Computed values

crystal  system  theory  remark  vertical PL energy, valence band hole captured by the defect at q = -1 [eV]
monoclinic HfO2  point defect W_{i}, M_tot = 0 μ_B at q = 0, M_tot = 1 μ_B at q = -1  r2SCAN  the spin is unsure; a lower electronic state was found; the host also self-traps holes; such energies were too low in their lab check  3.25